DFT results

Q: What does DFT-HSE06 give for LuInV<sub>2</sub>O<sub>8</sub> (I-4m2)?
A: The theoretical E<sub>gap</sub> is 4.28 eV.

Task: estimate the DFT-HSE06 result for ScRuGa<sub>5</sub> (P4/mmm).
Answer: theoretical E<sub>gap</sub> 0.00 eV

Q: What does DFT-r2SCAN give for ScInGa<sub>2</sub>N<sub>4</sub> (P3m1) (at 4.5 GPa)?
A: The theoretical E<sub>gap</sub> is 1.56 eV.

Q: What does GW (G₀W₀@PBE) give for CaSnSeO6 (P312)?
A: The theoretical E<sub>gap</sub> is 4.57 eV.

Q: What does DFT-HSE06 give for La<sub>2</sub>TiO<sub>5</sub> (Cmcm)?
A: The theoretical E<sub>gap</sub> is 4.67 eV.

As measured, unstrained HgCl2 (Pnma) has a band gap of 4.4 eV.
Q: What does r²SCAN+rVV10 give for HgCl<sub>2</sub> (P3m1) (on the lattice of HgBr2)?
A: The theoretical E<sub>gap</sub> is 2.49 eV.

Task: estimate the r²SCAN+rVV10 result for Sn<sub>2</sub>Sb<sub>2</sub>STe<sub>4</sub> (P-3m1).
Answer: theoretical E<sub>gap</sub> 0.22 eV

Task: estimate the DFT-HSE06 result for AlGaP2O8 (C2).
Answer: theoretical E<sub>gap</sub> 6.93 eV

Task: estimate the AM05 result for Y<sub>3</sub>Sc<sub>2</sub>InN<sub>6</sub> (C2/m) (+3.6% uniaxial strain along [010]).
Answer: theoretical E<sub>gap</sub> 0.54 eV

Task: estimate the DFT-r2SCAN result for LiHfIrSn (F-43m).
Answer: theoretical E<sub>gap</sub> 2.01 eV

Q: What does DFT-HSE06 give for CuNO3 (R-3c)?
A: The theoretical E<sub>gap</sub> is 2.06 eV.

Q: What does HISS give for Pd<sub>5</sub>Al (C2/m) (on the lattice of Pd5Sn)?
A: The theoretical E<sub>gap</sub> is 0.00 eV.

Task: estimate the DFT-HSE06 result for Ba<sub>3</sub>SSe<sub>2</sub> (Immm).
Answer: theoretical E<sub>gap</sub> 2.91 eV

Q: What does DFT-HSE06 give for B<sub>7</sub>P<sub>2</sub>As<sub>3</sub>Sb<sub>2</sub> (R3m)?
A: The theoretical E<sub>gap</sub> is 0.97 eV.

Q: What does HISS give for Y2AlSi2 (Immm) (-0.5% biaxial strain in the (001) plane)?
A: The theoretical E<sub>gap</sub> is 0.00 eV.

Q: What does HISS give for Nb<sub>2</sub>Ti<sub>3</sub>Ir (R-3m)?
A: The theoretical E<sub>gap</sub> is 0.00 eV.